LuI3 (R-3) by r2SCAN -> electronic dielectric permittivity εel (r2SCAN meta-GGA) 4.06
Ca3Pt4Ge4 (I-43m), no spin by r2SCAN -> mean atomic volume 21 Å3/atom
tetragonal BaTiN2 (P4/nmm) by r²SCAN+rVV10 -> mean atomic volume 16 Å3/atom
cubic ZrFeCo4 (F-43m) by r2SCAN -> mass density 8.32 g cm⁻³, E_hull (compound itself excluded from the hull) 65 meV per atom, cohesive energy of the solid 5.03 eV/atom, D(EF) 0.62 per eV per atom